r²SCAN+rVV10 run on IrTeSe [P3m1] finished: mean Bader charge on iridium atoms = -0.11 e, mean Bader charge on tellurium atoms = 0.32 e, mean Bader charge on selenium atoms = -0.22 e
r2SCAN meta-GGA run on YNb₂N₄ [Cmcm] finished: mean Bader charge on yttrium atoms = 2.03 e, mean Bader charge on niobium atoms = 2.32 e, mean Bader charge on nitrogen atoms = -1.67 e
r2SCAN meta-GGA run on ordered Sc₃Ga₁.₅Al₀.₅ [P2₁/m] finished: mean Bader charge on scandium atoms = 1.24 e, mean Bader charge on gallium atoms = -1.82 e, mean Bader charge on aluminum atoms = -1.99 e
r2SCAN meta-GGA run on In₁₂Ga₂Sn₅ [C2/m] finished: mean Bader charge on indium atoms = 0.11 e, mean Bader charge on gallium atoms = -0.26 e, mean Bader charge on tin atoms = -0.15 e
r2SCAN meta-GGA run on Y₄Mg₅Co₂ [P2/m] finished: mean Bader charge on yttrium atoms = 1.27 e, mean Bader charge on magnesium atoms = -0.07 e, mean Bader charge on cobalt atoms = -2.37 e
r2SCAN meta-GGA run on Sc₂ZrRh [P4/mmm] finished: mean Bader charge on scandium atoms = 1.35 e, mean Bader charge on zirconium atoms = -0.67 e, mean Bader charge on rhodium atoms = -2.03 e
r2SCAN meta-GGA run on CaBi₆O₄(AsO₄)₄ [P-1] finished: mean Bader charge on calcium atoms = 1.66 e, mean Bader charge on bismuth atoms = 2.03 e, mean Bader charge on arsenic atoms = 2.81 e, mean Bader charge on oxygen atoms = -1.25 e
r2SCAN meta-GGA run on TiVPt2 [P4/mmm] finished: mean Bader charge on titanium atoms = 1.49 e, mean Bader charge on vanadium atoms = 1.07 e, mean Bader charge on platinum atoms = -1.28 e
r2SCAN meta-GGA run on Rh2Zn2Al7 [C2/m] finished: mean Bader charge on rhodium atoms = -3.84 e, mean Bader charge on zinc atoms = -0.59 e, mean Bader charge on aluminum atoms = 1.27 e
r²SCAN+rVV10 run on K₄(CO₃)₂·3H₂O [C2/c] finished: mean Bader charge on potassium atoms = 0.87 e, mean Bader charge on hydrogen atoms = 0.62 e, mean Bader charge on carbon atoms = 2.33 e, mean Bader charge on oxygen atoms = -1.32 e
r²SCAN+rVV10 run on NH₄V₃O₈ [P2₁/m] finished: mean Bader charge on nitrogen atoms = -1.15 e, mean Bader charge on hydrogen atoms = 0.50 e, mean Bader charge on vanadium atoms = 2.29 e, mean Bader charge on oxygen atoms = -0.97 e
r²SCAN+rVV10 run on C18H13ClN2O [P-1] finished: mean Bader charge on carbon atoms = 0.17 e, mean Bader charge on hydrogen atoms = 0.07 e, mean Bader charge on oxygen atoms = -1.18 e, mean Bader charge on nitrogen atoms = -1.26 e, mean Bader charge on chlorine atoms = -0.26 e
r2SCAN meta-GGA run on CsNa(NH₂)₂ [P3₂21] finished: mean Bader charge on cesium atoms = 0.81 e, mean Bader charge on sodium atoms = 0.85 e, mean Bader charge on nitrogen atoms = -1.38 e, mean Bader charge on hydrogen atoms = 0.27 e
r2SCAN meta-GGA run on Ca₂Mg₅Au₃ [Cmc2₁] finished: mean Bader charge on calcium atoms = 1.36 e, mean Bader charge on magnesium atoms = 1.27 e, mean Bader charge on gold atoms = -3.03 e
r2SCAN meta-GGA run on Pd₄CuAl₅ [P4/mmm] finished: mean Bader charge on palladium atoms = -1.86 e, mean Bader charge on copper atoms = -1.26 e, mean Bader charge on aluminum atoms = 1.74 e
r2SCAN meta-GGA run on Nb3FeN [Cmcm] finished: mean Bader charge on niobium atoms = 0.99 e, mean Bader charge on iron atoms = -1.19 e, mean Bader charge on nitrogen atoms = -1.77 e
r2SCAN meta-GGA run on ScZn2 [P63/mmc] finished: mean Bader charge on scandium atoms = 1.45 e, mean Bader charge on zinc atoms = -0.72 e
r2SCAN meta-GGA run on 6H-perovskite Ba₃DyRu₂O₉ finished: mean Bader charge on barium atoms = 1.61 e, mean Bader charge on dysprosium atoms = 2.15 e, mean Bader charge on ruthenium atoms = 1.94 e, mean Bader charge on oxygen atoms = -1.21 e
r2SCAN meta-GGA run on Zr₃Pt₃ZnAl₂ [Amm2] finished: mean Bader charge on zirconium atoms = 1.74 e, mean Bader charge on platinum atoms = -2.82 e, mean Bader charge on zinc atoms = -0.04 e, mean Bader charge on aluminum atoms = 1.64 e
r2SCAN meta-GGA run on Y₃Ag₄Al₂ [C2/m] finished: mean Bader charge on yttrium atoms = 1.68 e, mean Bader charge on silver atoms = -1.45 e, mean Bader charge on aluminum atoms = 0.38 e
r2SCAN meta-GGA run on YGe₂ [Cmmm] finished: mean Bader charge on yttrium atoms = 1.64 e, mean Bader charge on germanium atoms = -0.82 e
r2SCAN meta-GGA run on Zr₂Ni₉Sn [P4/mmm] finished: mean Bader charge on zirconium atoms = 1.57 e, mean Bader charge on nickel atoms = -0.41 e, mean Bader charge on tin atoms = 0.55 e
r2SCAN meta-GGA run on Hf3RhAu2Al3 [P-62m] finished: mean Bader charge on hafnium atoms = 1.72 e, mean Bader charge on rhodium atoms = -3.70 e, mean Bader charge on gold atoms = -3.02 e, mean Bader charge on aluminum atoms = 1.53 e
r2SCAN meta-GGA run on Ba₆Pd₂Ag [P-31m] finished: mean Bader charge on barium atoms = 0.86 e, mean Bader charge on palladium atoms = -1.75 e, mean Bader charge on silver atoms = -1.64 e
r2SCAN meta-GGA run on Y₃Cu₄Zn₄ [Immm] finished: mean Bader charge on yttrium atoms = 1.65 e, mean Bader charge on copper atoms = -0.90 e, mean Bader charge on zinc atoms = -0.33 e
r2SCAN meta-GGA run on SrLa₄Pd₄ [I4/m] finished: mean Bader charge on strontium atoms = 1.26 e, mean Bader charge on lanthanum atoms = 1.34 e, mean Bader charge on palladium atoms = -1.65 e
r2SCAN meta-GGA run on U2Co6Al19 [C2/m] finished: mean Bader charge on uranium atoms = 0.96 e, mean Bader charge on cobalt atoms = -4.21 e, mean Bader charge on aluminum atoms = 1.23 e
r2SCAN meta-GGA run on SrZn₃ [Pnma] finished: mean Bader charge on strontium atoms = 1.35 e, mean Bader charge on zinc atoms = -0.45 e
r2SCAN meta-GGA run on Y₂RuPt₃Al₄ [P-4m2] finished: mean Bader charge on yttrium atoms = 1.83 e, mean Bader charge on ruthenium atoms = -1.85 e, mean Bader charge on platinum atoms = -3.11 e, mean Bader charge on aluminum atoms = 1.88 e
r2SCAN meta-GGA run on Ca2NiRh3Sb4 [P-4m2] finished: mean Bader charge on calcium atoms = 1.45 e, mean Bader charge on nickel atoms = -0.23 e, mean Bader charge on rhodium atoms = -0.89 e, mean Bader charge on antimony atoms = 0.00 e
r2SCAN meta-GGA run on BaCaPd₂Zn₂ [P-3m1] finished: mean Bader charge on barium atoms = 1.25 e, mean Bader charge on calcium atoms = 1.37 e, mean Bader charge on palladium atoms = -1.15 e, mean Bader charge on zinc atoms = -0.16 e
r²SCAN+rVV10 run on C10H2F6 [P21/c] finished: mean Bader charge on carbon atoms = 0.37 e, mean Bader charge on hydrogen atoms = 0.15 e, mean Bader charge on fluorine atoms = -0.67 e